Simulation summary

Calculations on an O atom (bonded to 1 In, 2 Ga and 1 Zn; 2.92 Å from the defect) at interstitial H (charge +1; as a hydroxyl; nearest metals Zn at 2.5 Å, Ga at 2.5 Å, Zn at 2.5 Å, Ga at 2.7 Å and Zn at 3.0 Å) in low-density a-InGaZnO₄ model with ρ = 5.53 g·cm⁻³ with HSE06 on r2SCAN geometries (remark: such values missed their lab check; a learned potential made the glass; the sign means little, as η is near 1) yield a ¹⁷O quadrupolar coupling constant C_Q of -2.12 MHz.